{"compound": "RhSbO4", "space_group": "Imma, No. 74", "method": "r2SCAN shifted to the HSE06 gap", "long-wavelength refractive index": 2.14, "optical permittivity ε_opt": 4.59, "589 nm refractive index": 2.22, "Δn (long-wavelength limit)": 0.101, "Δn(589 nm)": 0.132, "Abbe no.": 19}
{"compound": "CsCdNpS3", "space_group": "Cmcm, No. 63", "method": "r2SCAN+rVV10 shifted to the HSE06 gap", "long-wavelength refractive index": 2.20, "optical permittivity ε_opt": 4.86, "589 nm refractive index": 2.34, "Δn (long-wavelength limit)": 0.175, "Δn(589 nm)": 0.256, "E_onset (direct absorption, α = 1/μm) [eV]": 2.67}
{"compound": "C8H11N3O6S", "space_group": "P-1, No. 2", "method": "r2SCAN+rVV10 shifted to the HSE06 gap", "long-wavelength refractive index": 1.70, "optical permittivity ε_opt": 2.90, "589 nm refractive index": 1.74, "Δn (long-wavelength limit)": 0.241, "Δn(589 nm)": 0.277, "Abbe no.": 25}
{"compound": "KCaSbCl6", "space_group": "P312, No. 149", "method": "r2SCAN shifted to the HSE06 gap + spin-orbit coupling", "long-wavelength refractive index": 1.83, "optical permittivity ε_opt": 3.37, "589 nm refractive index": 1.90, "Δn (long-wavelength limit)": 0.030, "Δn(589 nm)": 0.034, "Abbe no.": 17}